First-principles data

| crystal | symmetry | case | theory | remark | result | experiment |
|---|---|---|---|---|---|---|
| monoclinic Hg3Zn4Te7 | #8 | Ga at the Zn position (site 3 of 4), 25% Ga-doped | HSE06 | - | calculated widest gap in the density of states around E_F 0.497 eV; calculated E_LUMO − E_HOMO 0.000 eV | - |
| monoclinic CaGe2O5 | - | Si at the Ge position (6-fold site), sublattice concentration 1/8 | HSE06 | - | calculated widest gap in the density of states around E_F 4.736 eV; calculated E_LUMO − E_HOMO 4.736 eV | - |
| kyanite (Al2SiO5) | #2 | Mn at the Al position (site 4 of 4), sublattice concentration 1/8 | HSE06 | - | calculated widest gap in the density of states around E_F 3.187 eV; calculated E_LUMO − E_HOMO 3.187 eV; total magnetization of the cell 4 μB; highest spin moment of any atom 3.479 μB | undoped Al2SiO5 (kyanite, P-1): band gap 9.4 eV (300 K, normal-incidence specular reflectance) |
| Y3ScO6 | R-3 | P substituting for O (site 2 of 2), 1 in 24 | GW (G₀W₀@r2SCAN) | - | calculated widest gap in the density of states around E_F 2.690 eV; calculated E_LUMO − E_HOMO 2.048 eV | - |
| In8PAs7 | Amm2 | Ga substituting for In (site 3 of 5), 1 in 16 | HSE06 | - | calculated widest gap in the density of states around E_F 0.512 eV; calculated E_LUMO − E_HOMO 0.512 eV | - |
| tetragonal Cs3CoCl5 | #140 | neutral interstitial Cu atom, periodic cell with 36 atoms | PBEsol | - | calculated widest gap in the density of states around E_F 0.462 eV; calculated E_LUMO − E_HOMO 0.000 eV | - |
| tetragonal KAg2VO4 | #121 | neutral vanadium vacancy, periodic cell with 32 atoms | DD-RSH-CAM | doubtful | calculated widest gap in the density of states around E_F 0.906 eV | - |
| SrSnO3 | Imma | S substituting for O (3-fold site), 4.17% S | HSE06 | - | calculated widest gap in the density of states around E_F 2.959 eV; calculated E_LUMO − E_HOMO 2.959 eV | undoped SrSnO3 (perovskite, Pnma): optical gap 4.06 eV |